{"compound": "gaseous MgCp(NEt2)", "system": "name: (cyclopentadienyl)(diethylamido)magnesium", "method": "ωB97M-V//ωB97X-D3(BJ)", "remark": "not checked against measurements; the ion is at best metastable", "AEA [eV]": -0.23, "VDE of the anion [eV]": 0.61}
{"compound": "gaseous Ni(CO)2(NCMe)", "system": "name: (acetonitrile)dicarbonylnickel", "method": "ωB97M-V//ωB97X-D3(BJ)", "remark": "not checked against measurements; the ion may have a lower form", "AEA [eV]": 0.17}
{"compound": "gaseous SbMe(NEtMe)", "system": "name: (ethylmethylamido)(methyl)antimony", "method": "ωB97M-V//ωB97X-D3(BJ)", "remark": "not checked against measurements", "AEA [eV]": 0.93}
{"compound": "gaseous NbO", "system": "name: niobium monoxide", "method": "PBE0-D3(BJ)//ωB97X-D3(BJ)", "AEA [eV]": 0.93}
{"compound": "gaseous CoCl2(NCMe)", "system": "name: (acetonitrile)dichlorocobalt", "method": "r2SCAN-D4//ωB97X-D3(BJ)", "remark": "not checked against measurements; the ion may have a lower form", "adiabatic EA (anion relaxes to weakly associated fragments) [eV]": 2.06}